{"formula": "splitting of BH2OC(CH3)(CHC(CH3)(O))* on Mo(110) into co-product adsorbates acetylacetonate (acac*) and BH2*", "case": "acac: acetylacetonate", "xc": "optB88-vdW//rev-vdW-DF2", "remark": "not checked against measurements", "ΔE of reaction with adsorbates at infinite separation [eV]": -0.48}
{"formula": "reaction of adsorbed CH with adsorbed O to form adsorbed OH and adsorbed C on Ir(211)", "xc": "optB88-vdW//rev-vdW-DF2", "remark": "not checked against measurements", "ΔE of reaction with adsorbates at infinite separation [eV]": 0.36}
{"formula": "bare Ru(0001)", "case": "reaction C2H3O2* → C2H3O* + O* at a full inhibitor layer of acetic acid (bound by AcOH → C2H3O2* + ½ H2; 7.6 per nm²), 1.57 nm² cell", "xc": "RPBE//r2SCAN+rVV10", "remark": "r2SCAN+rVV10 missed its lab check on layers' densities and losses; other bonds change too; the products may lie far above their lowest places", "reaction energy with products adsorbed [eV]": 2.47}
{"formula": "H-transfer step from adsorbed CH3CH2CH3 to the Rh(111) surface, CH3CH2CH3* → CH3CH2CH2* + H*", "xc": "rev-vdW-DF2", "remark": "not checked against measurements", "ΔE of reaction with adsorbates at infinite separation [eV]": 0.07}
{"formula": "amorphous SiO2 with 4.1 OH/nm²", "case": "reaction O-[C6H15Si]* + MoCl5 → O-MoCl4* + [C6H15Si]Cl at a full inhibitor layer of butyl(dimethylamino)dimethylsilane (bound by SiMe2(nBu)(NMe2) + H* → SiC6H15* + C2H7N; 2.1 per nm²), lateral cell area: 1.45 nm²", "xc": "rev-vdW-DF2//r2SCAN+rVV10", "remark": "not checked against measurements; one patch of a glass that a learned potential made; the slab has a lower form", "reaction energy to the adsorbed products, relative to the separated reactants [eV]": 0.84}
{"formula": "fragmentation of adsorbed CHNCH into HCN and CH adspecies on Si-terminated t-MoSi2(112)", "xc": "r2SCAN+rVV10//rev-vdW-DF2", "remark": "not checked against measurements; the surface itself rearranges", "ΔE of reaction with adsorbates at infinite separation [eV]": -1.00}
{"formula": "bare copper(111)", "case": "reaction Ru(dmbd)(CO)3 → Ru(dmbd)(CO)2* + CO* (Ru(dmbd)(CO)3 = tricarbonyl(2,3-dimethylbutadiene)ruthenium) at a full inhibitor layer of butylphosphonic acid (bound by BuPO3H2 → PC4H10O3* + ½ H2; 5.4 per nm²), less one molecule per cell,, lateral cell area: 1.48 nm²", "xc": "rev-vdW-DF2//r2SCAN+rVV10", "remark": "not checked against measurements; the inhibitors move aside, over an unknown barrier; the reference layer relaxed to a lower form", "reaction energy to the adsorbed products, relative to the separated reactants [eV]": 1.67}
{"formula": "H-transfer step from adsorbed WO(OH) to the W(110) surface, WO(OH)* → WO2* + H*", "xc": "rev-vdW-DF2", "remark": "this method puts whole depositions too far uphill", "ΔE of reaction with adsorbates at infinite separation [eV]": -0.73}
{"formula": "a-Si3N4 with 4.3 NH2/nm² and 4.3 NH/nm²", "case": "reaction N-[C3H7Cl2Si]* + MoO2Cl2 → N-MoOCl2(O[C3H7Cl2Si])* at a full inhibitor layer of trichloro(propyl)silane (bound by Si(nPr)Cl3 + H* → SiC3H7Cl2* + HCl; 2.6 per nm²), lateral cell area: 1.16 nm²", "xc": "rev-vdW-DF2//r2SCAN+rVV10", "remark": "not checked against measurements; its edge-sharing tetrahedra may be unusually reactive; one patch of a glass that a learned potential made; the slab has a lower form", "reaction energy to the adsorbed products, relative to the separated reactants [eV]": -0.06}